DFT results

[HSE06 with independent particles] Cs2AgF4 [Cmce, orthorhombic]: HSE06 high-frequency dielectric constant in the independent-particle approximation = 2.74, linear absorption coefficient at a wavelength of 193 nm from HSE06 hybrid-functional bands = 8.88 per μm
[HSE06 with independent particles] MgPdO3 [R3c]: HSE06 high-frequency dielectric constant in the independent-particle approximation = 7.44, linear absorption coefficient at a wavelength of 193 nm from HSE06 hybrid-functional bands = 109.54 per μm
[HSE06 with independent particles] ordered Mg0.5Hg0.25Cd0.25S [I-42m, tetragonal]: HSE06 high-frequency dielectric constant in the independent-particle approximation = 4.71, linear absorption coefficient at a wavelength of 193 nm from HSE06 hybrid-functional bands = 58.86 per μm
[HSE06 with independent particles] CsF3 [R-3m, rhombohedral], wavelength: 193: HSE06 high-frequency dielectric constant in the independent-particle approximation = 3.21
[HSE06 with independent particles] CsGe8H [P21/m]: HSE06 high-frequency dielectric constant in the independent-particle approximation = 12.14, linear absorption coefficient at a wavelength of 193 nm from HSE06 hybrid-functional bands = 159.21 per μm
[HSE06 with independent particles] MnNbTe [F-43m, cubic], wavelength: 589: HSE06 high-frequency dielectric constant in the independent-particle approximation = 20.59
[HSE06 with independent particles] ZnAl2Te4 [P-42c, tetragonal]: HSE06 high-frequency dielectric constant in the independent-particle approximation = 6.93, linear absorption coefficient at a wavelength of 193 nm from HSE06 hybrid-functional bands = 154.88 per μm